Task: estimate the r2SCAN result for an In atom (with a share of the trapped electrons; neighbours O at 2.16, 2.19 and 2.30 Å; nearest metal In at 2.90 Å; 3.25 Å from the defect) at an O vacancy holding one H (charge -1; as H on metal; the missing O was bonded to 2 In and 1 Ga; nearest metals Ga at 1.8 Å, In at 2.2 Å, Zn at 2.7 Å, Ga at 3.0 Å and In at 3.2 Å) in low-density amorphous InGaZnO₄ (4.75 g/cm³) (remark: not checked against measurements; a learned potential made the glass; it may ionize in a larger cell; metals trap two of the electrons, and in HSE06 such forms are almost never as stable as charge +1; without the cell's charged background, about 0.2 eV higher per unit of positive charge; with the core hole its sign may differ).
Answer: In 1s binding energy shift in the initial-state approximation, relative to the In mean in the pristine film 0.10 eV and initial-state In 1s core-level binding energy shift relative to the same atom in the defect-free structure 0.31 eV